First-principles data

single Hf atom on unsupported 1H-phase MoS₂ monolayer with one substitutional O at an upper-face S site, at the first-order saddle point of the penetration path by r²SCAN+rVV10 -> shortest Hf–Mo interatomic distance 2.54 Å, structural deformation energy of the sheet 8.48 eV